HfTaSnSe6 (Cm), sheet, 2 layers
functional: r2SCAN+D3(BJ)-ATM+SOC
remark: doubtful
WF: 5.4 eV

Mg2Zn3Al2, film with its surfaces parallel to the (010) planes, thickness: approx. 10 Å, indexing: ordered cell, substitution: Hg for outermost Mg
functional: BEEF-vdW
WF: 4.6 eV

TiNiSnS3 (P21/m), sheet, 2 layers
functional: HSE06
remark: doubtful
WF: 3.9 eV

Ni3P (Cmcm), (001) surface, 13.1 Å film
functional: LDA
WF: 4.5 eV

TiTe5 (Cmcm), 2D sheet, 1-layer-thick film
functional: MGGAC
WF: 4.6 eV

LiFePb2O6, (010) film, about 8 Å thick (on the ordered crystal's own axes), with Hf for the outermost Pb
functional: r2SCAN
WF: 5.1 eV

RbMnVCl6 (P312), (11-20) surface, 12.6 Å film
functional: PBEsol
WF: 5.4 eV

Zr2ZnAl (I4/mmm), (100)-oriented surface, 8.6 Å thin film
functional: HISS
WF: 3.9 eV

TiV3 (P4/nmm), (100) surface, 8.9 Å film
functional: PBEsol
WF: 3.7 eV

YTaAl (P4/nmm), (100) surface, 4.1 Å film
functional: HSE12
WF: 3.3 eV

CaFePN (P4/nmm), (100)-oriented surface, 5.4 Å thin film
functional: r2SCAN
WF: 3.5 eV

AuAg3 (C2/m), (010)-oriented surface, 7.2 Å thin film
functional: r2SCAN+D3(BJ)
WF: 4.3 eV